According to hybrid DFT (HSE06), Sr5Nb2V2O15 [#156] (remark: doubtful: the cell and its end members may not have kept one structure) has a formation energy referenced to the P-3m1 phases of Sr5Nb4O15 and Sr5V4O15 of 8.998 meV per atom.
According to DFT (r2SCAN), Sr5Nb3VO15 [#156] (remark: doubtful: the cell and its end members may not have kept one structure) has a formation energy referenced to the P-3m1 phases of Sr5Nb4O15 and Sr5V4O15 of -6.844 meV per atom.